DFT results

Q: What does r2SCAN give for cubic ZnRuMnNb (F-43m)?
A: The B_0 is 169 GPa.